{"compound": "InGaSSe", "space_group": "P-6m2", "system": "-3% uniaxial strain along [1-100], other dimensions held", "method": "PBE+D3(BJ)", "remark": "without LO-TO splitting", "maximum zone-center phonon frequency (no LO-TO splitting) [cm^-1]": 328}
{"compound": "In2AlPAs2", "space_group": "I-4m2", "method": "PET-MAD-S 1.6 (machine-learned potential)", "remark": "without LO-TO splitting", "maximum zone-center phonon frequency (no LO-TO splitting) [cm^-1]": 361}